Simulation summary

According to HSE06+D3(BJ), Hf3S4Te2 (C2/m) (+2% biaxial strain in the (100) plane, other dimensions held) has a theoretical band gap of 0.0 eV.

According to HSE06, Ca2SnTe3 (Immm) (+2% uniaxial strain along [010], other dimensions held) has a theoretical band gap of 1.5 eV.

At the r2SCAN level, CaCu2GaGe (I4mm) shows a theoretical band gap of 0.0 eV.

At the vdW-DF-cx level, Sn4CdS3Se2 (I4mm) (constrained to the Pb4CdS3Se2 lattice) shows a theoretical band gap of 0.0 eV.

According to HISS+SOC, ordered Sn0.25Ge0.125Si0.625 (P3m1) (-1.6% biaxial strain parallel to (0001)) (remark: doubtful) has a theoretical band gap of 0.3 eV.

At the HSE06 level, LiRhF4 (Cmmm) (-1.2% uniaxial strain along [010]) shows a theoretical band gap of 3.6 eV.

At the HSE06 level, Pb2InNbO6 (Fm-3m) shows a theoretical band gap of 3.7 eV.

According to HSE06+D3(BJ), SnPtS2Se2 (P-3m1) (+1% biaxial strain parallel to (0001)) has a theoretical band gap of 0.4 eV.

According to GW (G₀W₀@HSE06), In3GaAlN5 (R3m) (-1.5% biaxial strain parallel to (10-10)) has a theoretical band gap of 1.3 eV.

At the vdW-DF-cx level, OsOCl2 (Immm) shows a theoretical band gap of 0.0 eV.

At the HSE06 level, SrRh2B2N (I4/mmm) (at 2.5 GPa) shows a theoretical band gap of 0.0 eV.

At the HSE06 level, BSi2P (I-42d) shows a theoretical band gap of 1.0 eV.

At the PBEsol+DMFT level, TaNbVN3 (P-6) shows a theoretical band gap of 0.0 eV.

According to HSE06, Ba2SrH3O3Br3 (R3) (+1% uniaxial strain along [11-20]) has a theoretical band gap of 5.5 eV.

At the HSE12 level, antiperovskite Sr3SnO (uniaxially strained by -0.8% along [001]) shows a theoretical band gap of 0.3 eV.

According to DD-r2SCANH, Te2SeSO8 (Cm) (+3% biaxial strain parallel to (010)) has a theoretical band gap of 5.2 eV.